amorphous Ga2O3, Ga atom (bonded to 4 O at 1.83 to 1.87 Å) (the 2nd highest in coupling of 3 such), defect-free, quenched sample 1 / r2SCAN with semicore states (remark: such values missed their lab check; a learned potential made the glass) / nuclear quadrupole coupling constant C_Q of ⁷¹Ga: -14.8 MHz
amorphous InGaZnO4, Ga atom (bonded to 4 O at 1.84 to 1.90 Å), defect-free quenched configuration #4 / LAK on r2SCAN geometries (remark: such values missed their lab check; a learned potential made the glass) / nuclear quadrupole coupling constant C_Q of ⁷¹Ga: -19.4 MHz
amorphous indium gallium zinc oxide with an atomic ratio of In:Ga:Zn = 2:1:1, Ga atom (bonded to 4 O at 1.80 to 1.93 Å) (the higher in coupling of 2 such), defect-free quenched configuration #5 / r2SCAN with semicore states (remark: such values missed their lab check; a learned potential made the glass) / nuclear quadrupole coupling constant C_Q of ⁷¹Ga: 24.7 MHz
amorphous indium gallium zinc oxide with an atomic ratio of In:Ga:Zn = 10:1:1, Ga atom (bonded to 4 O; 3.28 Å from the defect) at an O vacancy holding two H (charge +2; as one H on metal and a hydroxyl; the missing O was bonded to 3 In; nearest metals In at 1.8 Å, In at 2.3 Å, In at 2.3 Å, In at 3.2 Å and In at 3.6 Å) / r2SCAN (remark: such values missed their lab check; a learned potential made the glass) / nuclear quadrupole coupling constant C_Q of ⁷¹Ga: -9.5 MHz / asymmetry parameter of the nuclear quadrupole interaction: 0.63
amorphous indium gallium zinc oxide with an atomic ratio of In:Ga:Zn = 1:3:2, Ga atom (bonded to 4 O at 1.81 to 1.90 Å) (the lower in coupling of 2 such), defect-free quenched configuration #7 / r2SCAN with semicore states (remark: such values missed their lab check; a learned potential made the glass) / nuclear quadrupole coupling constant C_Q of ⁷¹Ga: 11.6 MHz
amorphous indium gallium zinc oxide with an atomic ratio of In:Ga:Zn = 4:2:3, Ga atom (bonded to 4 O; 3.70 Å from the defect) at an O vacancy (charge +2; the missing O was bonded to 1 Ga and 2 Zn; nearest metals Zn at 2.0 Å, Ga at 2.1 Å, Zn at 2.3 Å, In at 3.5 Å and Ga at 3.6 Å) / HSE06 on r2SCAN geometries (remark: such values missed their lab check; a learned potential made the glass) / nuclear quadrupole coupling constant C_Q of ⁷¹Ga: -16.7 MHz
amorphous In-Ga-O with In:Ga = 1:5, Ga atom (bonded to 4 O; to 5 O without the defect; 2.96 Å from the defect) at interstitial H (charge -1; as a hydroxyl; nearest metals Ga at 2.5 Å, Ga at 2.5 Å, Ga at 2.7 Å, Ga at 3.0 Å and Ga at 3.1 Å) / LAK on r2SCAN geometries (remark: such values missed their lab check; a learned potential made the glass; metals trap two of the electrons, and in HSE06 such forms are almost never as stable as charge +1; includes a lasting rearrangement of the glass) / nuclear quadrupole coupling constant C_Q of ⁷¹Ga: 13.6 MHz
amorphous In-Ga-O with In:Ga = 1:2, Ga atom (bonded to 4 O; 3.07 Å from the defect) at an O vacancy holding two H (charge 0; as two H on metals; the missing O was bonded to 4 Ga; nearest metals Ga at 1.6 Å, Ga at 2.1 Å, Ga at 2.3 Å, Ga at 2.3 Å and Ga at 3.2 Å) / HSE06 on r2SCAN geometries (remark: such values missed their lab check; a learned potential made the glass) / nuclear quadrupole coupling constant C_Q of ⁷¹Ga: -18.7 MHz
amorphous Ga-Zn-O with Ga:Zn = 2:1, Ga atom (bonded to 4 O; 3.98 Å from the defect) at interstitial H (charge +1; as a hydroxyl; nearest metals Ga at 2.2 Å, Ga at 2.3 Å, Ga at 2.6 Å, Ga at 2.8 Å and Ga at 3.4 Å) / r2SCAN (remark: such values missed their lab check; a learned potential made the glass) / nuclear quadrupole coupling constant C_Q of ⁷¹Ga: -10.6 MHz / asymmetry parameter of the nuclear quadrupole interaction: 0.87
amorphous In-Ga-Zn oxide (In:Ga:Zn = 2:2:1), Ga atom (bonded to 4 O; 3.59 Å from the defect) at interstitial H (charge -1; as a hydroxyl; nearest metals Zn at 2.4 Å, Ga at 2.5 Å, In at 2.5 Å, In at 3.0 Å and Ga at 3.2 Å) / HSE06 on r2SCAN geometries (remark: such values missed their lab check; a learned potential made the glass; it may ionize in a larger cell; metals trap two of the electrons, and in HSE06 such forms are almost never as stable as charge +1) / nuclear quadrupole coupling constant C_Q of ⁷¹Ga: 11.2 MHz
amorphous indium gallium zinc oxide with an atomic ratio of In:Ga:Zn = 2:1:2, Ga atom (bonded to 4 O; 3.49 Å from the defect) at an O vacancy (charge 0; the missing O was bonded to 3 In and 1 Ga; nearest metals Ga at 1.8 Å, In at 2.0 Å, In at 2.4 Å, In at 2.5 Å and Ga at 3.5 Å) / HSE06 on r2SCAN geometries (remark: such values missed their lab check; a learned potential made the glass) / nuclear quadrupole coupling constant C_Q of ⁷¹Ga: -22.9 MHz
amorphous Ga-Zn-O with Ga:Zn = 5:1, Ga atom (bonded to 4 O at 1.81 to 1.89 Å), defect-free quenched configuration #2 / HSE06 on r2SCAN geometries (remark: such values missed their lab check; a learned potential made the glass) / nuclear quadrupole coupling constant C_Q of ⁷¹Ga: 31.5 MHz
amorphous In-Ga-Zn oxide (In:Ga:Zn = 3:1:2), Ga atom (bonded to 5 O; 3.03 Å from the defect) at an O vacancy (charge 0; the missing O was bonded to 2 In, 1 Ga and 1 Zn; nearest metals Ga at 1.5 Å, In at 1.9 Å, Zn at 2.0 Å, In at 2.6 Å and Ga at 3.0 Å) / r2SCAN (remark: such values missed their lab check; a learned potential made the glass) / nuclear quadrupole coupling constant C_Q of ⁷¹Ga: 11.3 MHz / asymmetry parameter of the nuclear quadrupole interaction: 0.58
amorphous indium gallium zinc oxide with an atomic ratio of In:Ga:Zn = 1:1:2, Ga atom (bonded to 4 O at 1.84 to 1.88 Å), defect-free quenched configuration #4 / HSE06 on r2SCAN geometries (remark: such values missed their lab check; a learned potential made the glass) / nuclear quadrupole coupling constant C_Q of ⁷¹Ga: -11.1 MHz
amorphous Ga-Zn-O with Ga:Zn = 1:1, Ga atom (bonded to 4 O; 3.60 Å from the defect) at an O vacancy holding two H (charge +2; as one H on metal and a hydroxyl; the missing O was bonded to 2 Ga and 1 Zn; nearest metals Ga at 1.7 Å, Ga at 2.1 Å, Zn at 2.2 Å, Zn at 3.3 Å and Zn at 3.5 Å) / HSE06 on r2SCAN geometries (remark: such values missed their lab check; a learned potential made the glass) / nuclear quadrupole coupling constant C_Q of ⁷¹Ga: 13.1 MHz